Computed values

r²SCAN gives ZrFe4P12 [Im-3] an E_f of -0.46 eV per atom.